compound; symmetry; case; functional; remark; surface energy per unit area [J m-2]
Nb₂Zr₃N₅ (100) surface; C2/m, no. 12; film 4.6 angstroms in thickness; PET-OMat-S (machine-learned potential); -; 2.18
RbCaCl3; R3c; (11-20) surface, 15.1 Å film; PBEsol+D3; doubtful: it includes the strain energy of another functional's geometry; 0.44
La₄CaN₄ (001) surface; I4/m, no. 87; film 10.5 angstroms in thickness; PET-OMat-S (machine-learned potential); -; 0.36
BaTeO₄ (001) surface; P2₁/c, no. 14; film 13.5 angstroms in thickness; LAK; doubtful: it includes the strain energy of another functional's geometry; 0.54
Cu₂Ni₅Ti (100) surface; I4/mmm, no. 139; film 7.2 angstroms in thickness; DFT-PBEsol; -; 2.45
In₃Pd₂Mg₂ (100) surface; C2/m, no. 12; film 9.1 angstroms in thickness; SCAN+rVV10; doubtful: it includes the strain energy of another functional's geometry; 1.05
LaSF (112̄0) surface; P6̄m2, no. 187; film 4.1 angstroms in thickness; DFT (LDA); doubtful: it includes the strain energy of another functional's geometry; 0.75
SnZnCa (110) surface; F4̄3m, no. 216; film 11.7 angstroms in thickness; r²SCAN+D3(BJ)-ATM; -; 1.00
GaIn₃ScN₅ (112̄0) surface; R3m, no. 160; film 3.4 angstroms in thickness; rMS-RPBEl; doubtful: it includes the strain energy of another functional's geometry; 1.06
SnPb₄SSe₄ (010) surface; C2/m, no. 12; film 6.4 angstroms in thickness; hybrid DFT (HSE06); doubtful: it includes the strain energy of another functional's geometry; 0.51
ordered In₀.₅Ga₀.₅P (112̄0) surface; P3m1, no. 156; film 6.0 angstroms in thickness; rev-vdW-DF2; doubtful: it includes the strain energy of another functional's geometry; 0.74
Pd₂Co (110) surface; Immm, no. 71; film 10.9 angstroms in thickness; AM05; doubtful: it includes the strain energy of another functional's geometry; 1.91
RuPt5Pd4; P4/mmm; (110) surface, 5.8 Å film; HSE12s; doubtful: it includes the strain energy of another functional's geometry; 1.89
Cs2NaVO4; P21/m; (010) surface, 6.1 Å film; HSE03+SOC; doubtful: it includes the strain energy of another functional's geometry; 0.24
Al₂InB₂As₅ (010) surface; Cm, no. 8; film 5.6 angstroms in thickness; hybrid DFT (HSE06); -; 0.74
PtTe; P42/mmc; (101) surface, 13.6 Å film; HISS+SOC; doubtful: it includes the strain energy of another functional's geometry; 0.68